Within HSE06, Hg(Cu) in ZnCu2SiS2Se2 (C2, no. 5) (1 of 8 replaced) is found to have a theoretical largest eigenvalue gap in the neighborhood of the Fermi level of 1.646 eV and a theoretical energy separation between the highest filled and lowest empty states of 0.000 eV.
Ag4Au (I4/mmm, no. 139) was studied in EAM (force field) (remark: without LO-TO splitting), where its highest-frequency Γ mode without LO–TO splitting equals 163 1/cm.
YScAsSb (R3m, no. 160) was studied in PET-OMat-S (machine-learned potential), where its mean atomic volume equals 25 A^3/atom.
Within MEAM (force field), Sm-type Li(0001) surface (7.4 Å thick film) is found to have a surface formation energy of 0.4 J m-2.